Simulation summary

atomic nitrogen occupying a subsurface interstice of aluminum/nickel-terminated NiAl(110), weakest-bound N at 5.7 atoms/nm² (4/cell), most stable site at 2.15–4.3 Å depth, others still adsorbed | BEEF-vdW on rescaled rev-vdW-DF2 geometries (remark: the same calculation in rev-vdW-DF2 missed its lab check on pure metals) | energy with respect to surface-adsorbed N 0.60 eV